Calculations on MgAuInSe₂ (No. 147) with r2SCAN+rVV10 yield an average volume per atom of 23.0 Å³/atom.
Calculations on CaMn2F6 (C2/c) with r2SCAN+U yield an average volume per atom of 13.0 Å³/atom.
With r2SCAN+U, we obtain for Ni₂MoO₆ (No. 2) an average volume per atom of 11.8 Å³/atom.
With r2SCAN+rVV10, we obtain for AgGa₄P₃Se₂ (No. 115) an average volume per atom of 21.8 Å³/atom.
With r2SCAN+rVV10, we obtain for AgZn₃ScSe₅ (No. 156) an average volume per atom of 22.9 Å³/atom.
With r2SCAN+rVV10, we obtain for Ti₂SiS₅ (No. 2) an average volume per atom of 19.4 Å³/atom.
Calculations on MgMo₃O₆ (No. 8) with r²SCAN yield an average volume per atom of 11.5 Å³/atom.
With r²SCAN, we obtain for PdRu2O4 (P-1) an average volume per atom of 11.8 Å³/atom.
With r²SCAN, we obtain for YTiNb (P21/m) an average volume per atom of 22.7 Å³/atom.
With r2SCAN+rVV10, we obtain for RuRhInSb₄ (No. 6) an average volume per atom of 22.6 Å³/atom.
Calculations on Fe₂CoGe (No. 216) with r²SCAN yield an average volume per atom of 11.5 Å³/atom.
Calculations on SrCoMoN₃ (No. 2) with r²SCAN yield an average volume per atom of 14.4 Å³/atom.